First-principles data

With rev-vdW-DF2, we obtain for a sheet of NpO<sub>2</sub>F<sub>2</sub> (bilayer, parallel stacking, O over F) a unit-cell edge length a of 4.189 Å, a mean nearest-neighbour distance of 2.033 Å, a thickness t measured between outermost atomic centres of 8.774 Å and a vertical separation of the two layer centers of 5.218 Å.
Calculations on ZrCuGa (space group P6<sub>3</sub>/mmc, #194) with HSE yield a density of electronic states g(E) within roughly 0.4 eV on either side of the Fermi level of 0.537 states/eV per atom.
Calculations on TaTiNb<sub>4</sub>Mo<sub>6</sub> (space group Cmmm, #65) (superlattice with a 1 + 1 repeat) with PET-OMat-S (machine-learned potential) yield a compression modulus of 204 GPa.
Calculations on Ti<sub>2</sub>In<sub>2</sub>N (space group R-3m, #166) with GGA-PBEsol yield a density of electronic states g(E) within roughly 0.4 eV on either side of the Fermi level of 0.522 states/eV per atom.
Calculations on NaTmSe<sub>2</sub> (space group R-3m, #166) with MACE-MPA-0 (machine-learned potential) yield a Voigt–Reuss–Hill shear modulus of 24.78 GPa, an E<sub>VRH</sub> of 60.99 GPa, a stiffness matrix element C11 of 86.20 GPa, a stiffness matrix element C12 of 21.12 GPa, a stiffness matrix element C13 of 18.67 GPa and a stiffness matrix element C33 of 57.02 GPa.
With HSE, we obtain for ordered ZnGa<sub>0.5</sub>Al<sub>0.5</sub> (space group C2/m, #12) a density of electronic states g(E) within roughly 0.4 eV on either side of the Fermi level of 0.279 states/eV per atom.
With GGA-PBEsol, we obtain for SrO<sub>4</sub> (space group P2/m, #10) a volume per atom of 14.6 Å³ per atom.
Calculations on NbMoAs<sub>2</sub> (space group Pc, #7) (superlattice with a 2 + 2 repeat) with mBEEF yield a density of electronic states g(E) within roughly 0.4 eV on either side of the Fermi level of 0.502 states/eV per atom.
With GGA-PBEsol, we obtain for Zr<sub>2</sub>TaAu (space group P4/mmm, #123) a density of electronic states g(E) within roughly 0.4 eV on either side of the Fermi level of 1.011 states/eV per atom.
Calculations on Ba<sub>3</sub>Ca<sub>3</sub>S<sub>5</sub> (space group Cm, #8) (superlattice with a 1 + 1 repeat) with PET-OMAD-S (machine-learned potential) yield a compression modulus of 43 GPa.
With HSE, we obtain for Sc2Zr3Ti3P4 (space group Pmn21) (2 + 2 superlattice) a calculated electronic band gap of 0.00 eV.
With r²SCAN, we obtain for BaSr<sub>2</sub>TeSe<sub>2</sub> (space group Cc, #9) a ΔE<sub>f</sub> of -2.25 eV per atom.
With PET-OMat-S (machine-learned potential), we obtain for Ir4SiGe (space group P21/c) (2 + 2 superlattice) a ΔE<sub>f</sub> of -0.28 eV per atom.
With GGA-PBEsol, we obtain for CuIrAl<sub>4</sub> (space group P4/mmm, #123) (superlattice with a 1 + 1 repeat) a ΔE<sub>f</sub> of -0.41 eV per atom.
With GGA-PBEsol, we obtain for HfSn<sub>2</sub> (space group Cmcm, #63) a calculated electronic band gap of 0.00 eV.
Calculations on ordered Mg<sub>0.5</sub>Cd<sub>0.5</sub>Te (space group Pmmn, #59) (superlattice with a 4 + 4 repeat) with r²SCAN yield a volume per atom of 27.3 Å³ per atom.